1st TS of Si-Ge scission in SiGe wet etching (etchant HF, water solvent, cluster model Si(GeH3)(OH)F-GeH3), 3 further explicit waters, etchant at 1 mol/L, associative path; at this point: Si-F forms and 2 H transfers
functional: ωB97M-V/SMD//B3LYP-D4
Si-Ge Wiberg bond order (bond to the leaving group): 0.92
IAO atomic charge at the Si centre: 1.19 e
partial charge on the leaving germanium from intrinsic atomic orbital analysis: 0.16 e
Wiberg index for the partially formed Si-F bond: 0.18